Ni5Al3 (Cmmm): calculated and measured properties

Density: calculated: PBEsol 6.87 g/cm³; r2SCAN 6.85 g/cm³; PBE 6.63 g/cm³ | expt.: 6.7 g/cm³
Young's modulus: calculated: PET-OMAD-S (machine-learned potential) 227.3 GPa; r2SCAN 223 GPa; PBEsol 216.6 GPa; PBE 196 GPa | expt.: 196 GPa